Simulation summary

r2SCAN+rVV10//rev-vdW-DF2 predicts that CH2CC on the θ-CuAl2(101) surface terminated by Al and Cu (remark: the same calculation in rev-vdW-DF2 missed its lab check) has a formation energy (against CH4(g) and H2(g)) of 4.73 eV.